DFT results

r²SCAN gives the neutral C vacancy in Mn23C6 in Fm-3m (C-rich) an unrelaxed defect formation energy of 1.26 eV and a change in net magnetic moment of 2.4 μ_B. r²SCAN predicts that the neutral Re vacancy in YbRe3O12 in P6_3/m (Re-rich) has an unrelaxed defect formation energy of 17.59 eV and a change in net magnetic moment of 3 μ_B. r²SCAN gives a neutral Zr vacancy in Zr5Ge4 in P41212 (site 4a at 0.17 0.17 0, Zr-rich) an unrelaxed defect formation energy of 3.00 eV and a change in net magnetic moment of 0.0 μ_B. r²SCAN predicts that the neutral Si vacancy in Pd2Si in Pnma (Si-rich) has an unrelaxed defect formation energy of 2.05 eV and a change in net magnetic moment of 0.0 μ_B. r²SCAN gives a neutral Ti vacancy in Pd2TiIn in Fm-3m (Ti-rich) an unrelaxed defect formation energy of 1.88 eV and a change in net magnetic moment of 0.0 μ_B. r2SCAN+rVV10 gives a neutral In vacancy in InGa2As3 in Cc (In-rich) an unrelaxed defect formation energy of 4.21 eV. r²SCAN gives the neutral In vacancy in brownmillerite-type Sr2In2O5 (Wyck. 4b, frac. coords. 0.25 0.56 0.03, In-rich environment) an unrelaxed defect formation energy of 8.59 eV and a change in net magnetic moment of 1 μ_B. r²SCAN predicts that the neutral Zn vacancy in SrPt2ZnAl in I-4m2 (Zn-rich) has an unrelaxed defect formation energy of 1.67 eV and a change in net magnetic moment of 0.0 μ_B.